Simulation summary

compound, case, theory, ΔH relative to P-4m2 [meV/atom]
M'-type LuTaO4, at 5 gigapascals, DFT-PBE, -173.9